Calculated properties

tetragonal NbAl₃ (niobium trialuminide) (I4/mmm), D022 structure, shear on the (110) plane in the [1-11] direction, remaining stresses relaxed to zero | r2SCAN | shear component of the Cauchy stress at an imposed shear strain of 1.4%: 1.46 GPa | shear component of the Cauchy stress at an imposed shear strain of 3.5%: 3.63 GPa | shear component of the Cauchy stress at an imposed shear strain of 7%: 7.12 GPa | shear component of the Cauchy stress at an imposed shear strain of 10.5%: 10.4 GPa | shear component of the Cauchy stress at an imposed shear strain of 14%: 13.2 GPa | shear component of the Cauchy stress at an imposed shear strain of 17.5%: 15.2 GPa